We ran hybrid DFT (HSE06) on nickel tungsten oxide in P2/c (+1.5% biaxial strain in the (100) plane) (remark: not the ground state) and found that its net moment is 0.33 μB per atom.

When caesium tetrafluoroaluminate in P4/mmm is calculated with BEEF-vdW, the lowest optical phonon at the zone centre (negative if imaginary) is 75.41 cm⁻¹.

We ran DFT-LDA on Pd5Mg in Cmmm and found that its density of states within about 0.2 eV of the Fermi level is 1.004 states/eV per atom.

We ran DFT (PBEsol) on SnRh2Ba in R-3m and found that its resistivity at 300 K is 33.3 μΩ cm.

We ran WC on ordered BaS0.25Se0.75 in Pmmm and found that its volume is 34.5 Å³ per atom.

We ran PET-OMat-S (machine-learned potential) on CoFe2Ge in P4/mmm and found that its energy of formation is -0.10 eV per atom.

When PbSn2Si in C2 is calculated with DFT-LDA, the calculated band gap is 0.00 eV.

We ran HSE12 on CdPt5 in P4/mmm and found that its density of states within about 0.2 eV of the Fermi level is 0.609 states/eV per atom.